Calculated properties

DFT-r2SCAN run on ZrY (Cmcm, no. 63) finished: unscreened plasma frequency = 3.51 eV, RMS Fermi velocity = 3.61 ×10⁵ m/s, ρ0 × λ = 15.3 ×10⁻¹⁶ Ω m², lowest Drude plasma frequency = 3.19 eV, largest intraband plasma frequency = 3.67 eV, best-axis ρλ = 12.2 ×10⁻¹⁶ Ω m²
DFT-r2SCAN run on Sr5Si7 (P-62m, no. 189) finished: bulk elastic modulus = 53 GPa